Simulation summary

Cl-covered Si(001)-2×1, reaction SiH4(g) + Cl* → SiH3* + HCl(g) (exchange with a surface group; the two bonds swap partners) at a surface Ge atom next to Ge, 2.36 nm² surface cell by transition-state theory on r2SCAN+rVV10 (remark: not checked against measurements; other bonds change too) => log10 of the gas-surface reaction rate in s⁻¹ per free site at a reactant gas pressure of 1 Torr and 400 °C -8.1, log10 of the gas-surface reaction rate in s⁻¹ per free site at a reactant gas pressure of 1 Torr and 600 °C -5.5, log10 of the gas-surface reaction rate in s⁻¹ per free site at a reactant gas pressure of 1 Torr and 800 °C -3.8, log10 of the gas-surface reaction rate in s⁻¹ per free site at a reactant gas pressure of 1 Torr and 1000 °C -2.6
chlorine-terminated Si(001)-2×1 surface, reaction AsH3(g) + Cl* → AsH2* + HCl(g) (exchange with a surface group; the two bonds swap partners) at a surface Si atom, 2.36 nm² supercell by transition-state theory on HSE06-D3(BJ)//r2SCAN+rVV10 with a CCSD(T) cluster correction (remark: not checked against measurements) => log10 of the pseudo-first-order rate constant (s⁻¹) for reaction of a free site with the gas at 1 Torr and 400 °C -6.2, log10 of the pseudo-first-order rate constant (s⁻¹) for reaction of a free site with the gas at 1 Torr and 600 °C -4.1, log10 of the pseudo-first-order rate constant (s⁻¹) for reaction of a free site with the gas at 1 Torr and 800 °C -2.7, log10 of the pseudo-first-order rate constant (s⁻¹) for reaction of a free site with the gas at 1 Torr and 1000 °C -1.7
hydroxylated α-cristobalite SiO2(101) with 4.9 single silanols per nm², reaction O-SiMe3* + H2O2 → O-SiMe2(OMe)* + H2O (oxidant's insertion; following O-H* + SiMe3(NMe2) → O-SiMe3* + HNMe2; the grafted Si is bonded to one O of the surface), 1.63 nm² surface cell by transition-state theory on RPBE//r2SCAN+rVV10 (remark: not checked against measurements) => log10 of the gas-surface reaction rate in s⁻¹ per free site at a reactant gas pressure of 1 Torr and 100 °C -16.3, log10 of the gas-surface reaction rate in s⁻¹ per free site at a reactant gas pressure of 1 Torr and 200 °C -12.8, log10 of the gas-surface reaction rate in s⁻¹ per free site at a reactant gas pressure of 1 Torr and 300 °C -10.5, log10 of the gas-surface reaction rate in s⁻¹ per free site at a reactant gas pressure of 1 Torr and 400 °C -8.9, base-10 logarithm of the rate constant (s⁻¹) at 100 °C, with the adsorbed state as the initial state -8.0, base-10 logarithm of the rate constant (s⁻¹) at 200 °C, with the adsorbed state as the initial state -3.9
β-Si3N4(0001) passivated by 6.0 NH2 and 6.0 NH per nm², etch step (*N)Si(OH)3 + H2O(g) → *NH + Si(OH)4(g) (H2O breaking the last Si-N back bond; once the site has reacted with 2 H2O), 1.50 nm² surface cell by transition-state theory on ωB97M-V//r2SCAN+rVV10 with a CCSD(T) cluster correction (remark: r2SCAN+rVV10 missed its lab check on barriers) => log10 of the rate of passing over the activation barrier in s⁻¹ per available site, gas reactant at 1 Torr, 25 °C -20.5, log10 of the rate of passing over the activation barrier in s⁻¹ per available site, gas reactant at 1 Torr, 250 °C -10.9, log10 of the rate of passing over the activation barrier in s⁻¹ per available site, gas reactant at 1 Torr, 600 °C -5.7, base-10 logarithm of the forward rate constant in s⁻¹ at 25 °C, with the adsorbed state as the initial state -17.6, base-10 logarithm of the forward rate constant in s⁻¹ at 250 °C, with the adsorbed state as the initial state -4.9, base-10 logarithm of the forward rate constant in s⁻¹ at 600 °C, with the adsorbed state as the initial state 2.0
GaAs(110), with one OH on each top Ga and one H on each top As, reaction O-H* + MoO2Cl2 → O-MoO2Cl* + HCl (first ligand exchange), 1.35 nm² cell by transition-state theory on ωB97M-V//r2SCAN+rVV10 (remark: r2SCAN+rVV10 missed its lab check on barriers; the products lie above the transition state) => log10 of the gas-surface reaction rate in s⁻¹ per free site at a reactant gas pressure of 1 Torr and 400 °C 3.8, base-10 logarithm of the rate constant (s⁻¹) at 100 °C, with the adsorbed state as the initial state 5.6, base-10 logarithm of the rate constant (s⁻¹) at 200 °C, with the adsorbed state as the initial state 7.1, base-10 logarithm of the rate constant (s⁻¹) at 300 °C, with the adsorbed state as the initial state 8.2, base-10 logarithm of the rate constant (s⁻¹) at 400 °C, with the adsorbed state as the initial state 8.9
bilayer-stepped 4H-SiC(0001), otherwise H-saturated, reaction SiCl3CH3(g) → SiCl2CH3* + Cl* (dissociative adsorption) at two neighbouring atoms of a step's edge (bare C and bare C), 2.62 nm² surface cell by transition-state theory on RPBE//r2SCAN+rVV10 (remark: r2SCAN+rVV10 missed its lab check on barriers; a spin crossing wasn't calculated; the saddle may be that of another motion) => log10 of the gas-surface reaction rate in s⁻¹ per free site at a reactant gas pressure of 1 Torr and 1100 °C -7.3, log10 of the gas-surface reaction rate in s⁻¹ per free site at a reactant gas pressure of 1 Torr and 1350 °C -6.1, log10 of the gas-surface reaction rate in s⁻¹ per free site at a reactant gas pressure of 1 Torr and 1600 °C -5.1
(2×1)-reconstructed Ge(100) surface with each dimer atom capped by a single H, etch step (*Ge)2(*GeH)GeH + H2(g) → (*Ge)2GeH2 + *GeH2 (H2 breaking the Ge-Ge dimer bond), 1.28 nm² surface cell by transition-state theory on RPBE//r2SCAN+rVV10 (remark: r2SCAN+rVV10 missed its lab check on barriers) => log₁₀[r(1 Torr, 25 °C)/s⁻¹] for reaction from the gas phase (r per free site) -29.0, log₁₀[r(1 Torr, 250 °C)/s⁻¹] for reaction from the gas phase (r per free site) -14.1, log₁₀[r(1 Torr, 600 °C)/s⁻¹] for reaction from the gas phase (r per free site) -6.1